Calculated properties

Compound; Space group; System; Theory; Conduction band minimum below the vacuum level [eV]; lab value
SnGeS2; P2_1/m; sheet, 2-layer slab; rev-vdW-DF2; 4.1; -
wurtzite CdSe; P63mc; (10-10) surface, 7.6 Å film; DFT-PBE; 4.4; CdSe (wurtzite, P63mc): electron affinity 4.95 eV (300 K)
GeBi2Te4; R-3m; sheet, 2-layer slab; r²SCAN+rVV10; 4.2; -
Ca3H2I4; I4/mmm; (100) surface, 17.9 Å film; DFT-r2SCAN; 3.4; -